Calculated properties

crystal & space group & method & computed direct band gap [eV] & bandgap calculated with spin–orbit coupling (SOC) [eV] & computed direct gap E_g,dir with spin-orbit coupling included [eV] \\
\hline
Hg3GeTe2F6 & C2/m & HSE06 & 3.36 & 3.07 & 3.28 \\